Computed values

crystal, space group, theory, remark, result
Mn3CdN, Pm-3m, HSE, not the ground state, ΔHf -0.2 eV per atom
Mo2Co3Pt, P-6m2, EAM (force field), -, min. optical phonon freq. at Γ (imag. as negative) 42.84 1/cm